| crystal | space group | system | functional | remark | result |
|---|---|---|---|---|---|
| CdRhIrTi | F$\bar{4}$3m | - | vdW-DF3-opt2 | - | formation energy -0.48 eV/atom |
| NaRbO2 | Imm2 | - | WC | - | theoretical band gap 1.82 eV |
| MgNaAsO$_4$ | I$\bar{4}$ | 20 GPa | MACE-MPA-0 (machine-learned potential) | - | volume 11.6 Å³/atom |
| YMn2Sn2 | I4/mmm | in the unit cell of YMn2Ge2 | PET-OMat-S (machine-learned potential) | - | lowest optical phonon at the zone centre (negative if imaginary) 66.51 cm⁻¹ |
| GaCd2AuTe4 | I-42m | - | GGA-PBEsol | without LO-TO splitting | highest zone-center phonon 192 cm-1 |
| AuAgSr$_2$O$_4$ | C2/m | (100) plane strained biaxially by +1%, remaining dimensions unchanged | GGA-PBEsol | - | lowest optical phonon at the zone centre (negative if imaginary) 58.83 cm⁻¹ |
| SnGe$_7$C$_4$ | C2 | - | r²SCAN | - | density of states within about 0.4 eV of the Fermi level 0.210 states/eV per atom; highest zone-centre vibration of the computed cell 667.9 cm⁻¹ |
| Ge$_2$BiSbSe$_5$ | Cm | uniaxially strained by +1% along [100] | GGA-PBEsol | without LO-TO splitting | highest zone-center phonon 185 cm-1 |
| LuSr$_2$SbO$_6$ | C2/m | in the unit cell of Sr$_2$LuBiO$_6$ | WC | - | theoretical smallest direct gap 3.244 eV |
| Nb2ReS2Se4 | P3m1 | - | mTASK | - | density of states within about 0.2 eV of the Fermi level 0.480 states/eV per atom; spin polarisation near the Fermi level 4.74 %; largest spin moment on one atom 2.492 μB |
| BiAl2Ti8Sb | P-1 | - | revTPSS | doubtful: it includes the strain energy of another functional's geometry | formation energy -0.33 eV/atom |
| Ti$_2$ZrS$_5$Se | Cm | - | r2SCAN+rVV10 | - | mean distance from the Ti site to its 6 nearest neighbours 2.449 Å |
| Sc3AlO | Cmmm | - | MACE-MPA-0 (machine-learned potential) | - | formation energy -1.46 eV/atom |
| WZrGe2 | P-6m2 | - | DFT-LDA | doubtful | density of states within about 0.2 eV of the Fermi level 0.529 states/eV per atom |
| cubic calcium ferrate(IV) | - | - | r²SCAN | - | volume 10.5 Å³/atom |
| BiLa$_2$O$_3$ | C2/m | - | r²SCAN | - | volume 23.4 Å³/atom |
| NbV$_4$C$_4$ | I4/m | - | WC | - | density of states within about 0.2 eV of the Fermi level 0.686 states/eV per atom |
| Ca$_2$S$_5$O | C2 | - | HSE | - | electron effective mass 0.96 m_e |
| CuWTi$_2$ | Fm$\bar{3}$m | - | MS-B86bl | - | theoretical band gap 0.00 eV |
| Hg$_3$MgO$_4$ | Cmmm | - | GGA-PBEsol | - | lowest optical phonon at the zone centre (negative if imaginary) -199.9 cm⁻¹ |
| SnSe$_2$ (tin diselenide) | R$\bar{3}$m | - | rVV10 | - | density of states within about 0.4 eV of the Fermi level 0.389 states/eV per atom |
| ZnWO4 | I41/a | - | r²SCAN | - | theoretical smallest direct gap 2.657 eV |
| Co$_3$GeAl$_2$ | P4/mmm | - | GGA-PBEsol | without LO-TO splitting | highest zone-center phonon 373 cm-1 |
| Hg$_2$MgS$_3$ | Cc | uniaxially strained by +1.2% along [010] | DFT-LDA | - | theoretical smallest direct gap 0.469 eV |
| Pd$_2$Ti | I4/mmm | uniaxially strained by +2% along [100] | HSE | - | lowest optical phonon at the zone centre (negative if imaginary) 135.7 cm⁻¹ |
| Ga$_3$Au$_3$S$_3$Te$_2$Se | P31m | - | r2SCAN+D3(BJ) | - | volume 24.0 Å³/atom |
| LaPdSi | I41md | +0.75% uniaxial strain along [110] | r2SCAN+SOC | - | density of states within about 0.2 eV of the Fermi level 0.574 states/eV per atom; energy relative to the unstrained cell 0.323 meV/atom; uniaxial stress, positive in tension 0.642 GPa |
| Mo2GeSi3 | Amm2 | - | MS1 | - | volume 13.7 Å³/atom |
| In$_6$PAs$_3$Sb$_2$ | P$\bar{4}$m2 | - | GGA-PBEsol | without LO-TO splitting | highest zone-center phonon 286 cm-1 |
| Al$_2$Pt$_2$LaMg | P$\bar{3}$m1 | - | GGA-PBEsol | - | bulk modulus 103 GPa |
| ZrLaPO$_6$ | P312 | - | DFT-LDA | - | electron effective mass 0.68 m_e |
| Pt$_4$Se$_3$S$_5$ | Pm | - | rVV10 | doubtful: the gap is so narrow that the bands may be inverted | electron effective mass 0.24 m_e |